First-principles data

According to PBEsol on HSE06 geometries, the H<sub>i</sub>–Ge<sub>Y</sub> pair in C-type yttrium(III) oxide (charge +1, spin 1/2, on the Y site with 6 O at a mean 2.28 Å, about C1 symmetry, nucleus: Y with 6 O at 2.22 to 2.33 Å, 3.71 Å from the atom with the most spin) (remark: this charge is never the stable one; the isotropic part lacks core polarization) has a ⁸⁹Y isotropic hyperfine coupling constant of -9.03 MHz and an anisotropic ⁸⁹Y hyperfine parameter b (A∥ = a + 2b) of -0.81 MHz.